[RPBE//rev-vdW-DF2] Mo(N(CH3)2)4 adsorbed on Si-terminated tetragonal MoSi2(112) precovered with 4.8 I per nm², cell cross-section 1.65 nm^2 (remark: the same calculation in rev-vdW-DF2 missed its lab check on clean surfaces; includes a transfer of charge that depends on the cell, and is probably overstated): adsorbate binding energy (negative = attractive) = -0.45 eV
[r²SCAN] NbSi2 (P6222, No. 180), Sb solute, chemical potentials bounded by the elemental phases or spontaneous vacancy formation, competing compounds not considered (remark: not checked against measurements): activation energy for interstitial diffusion at equilibrium under Nb-rich conditions, referenced to the most stable site = 6.22 eV, activation energy for interstitial diffusion at equilibrium under Si-rich conditions, referenced to the most stable site = 5.42 eV